1. CaNi3Zn2 (P6/mmm): DFT (PBEsol) resistivity at 300 K of a square wire 8 nm wide 9.4 μΩ cm
2. YPt2In (P63/mmc): DFT (PBEsol) resistivity at 300 K of a square wire 8 nm wide 33.1 μΩ cm
3. KPt2 (Fd-3m): DFT (PBEsol) resistivity at 300 K of a square wire 8 nm wide 33.1 μΩ cm
4. CaLa3Si4 (Amm2): DFT (PBEsol) resistivity at 300 K of a square wire 8 nm wide 92.7 μΩ cm
5. ScCoGeH (P4/nmm): DFT (PBEsol) resistivity at 300 K of a square wire 8 nm wide 39.5 μΩ cm
6. inverse perovskite Sc3AlN: DFT (PBEsol) resistivity at 300 K of a square wire 8 nm wide 50.5 μΩ cm
7. Ti2H3 (P-4m2): DFT (PBEsol) resistivity at 300 K of a square wire 8 nm wide 45.7 μΩ cm, product of density and phonon-limited resistivity at 300 K 132.6 μΩ cm g/cm³
8. Zr2MoRu (Fm-3m): DFT (PBEsol) resistivity at 300 K of a square wire 8 nm wide 19.9 μΩ cm
9. LiPt2In (I4/mmm): DFT (PBEsol) resistivity at 300 K of a square wire 8 nm wide 11.2 μΩ cm
10. BaIn2Al2 (I4/mmm): DFT (PBEsol) resistivity at 300 K of a square wire 8 nm wide 42.6 μΩ cm
11. Na2MgIn4 (I4/mmm): DFT (PBEsol) resistivity at 300 K of a square wire 8 nm wide 15.9 μΩ cm
12. NaSr2N (P-3m1): DFT (PBEsol) resistivity at 300 K of a square wire 8 nm wide 24.7 μΩ cm